PBE run on Al₆MoTi (space group C2/m, #12), lead substitutional on molybdenum, 1 in 6 finished: density of states within about 0.4 eV of the Fermi energy = 0.357 states/eV per atom
PBE run on δ-WN (space group P-6m2) finished: density of states within about 0.4 eV of the Fermi energy = 0.530 states/eV per atom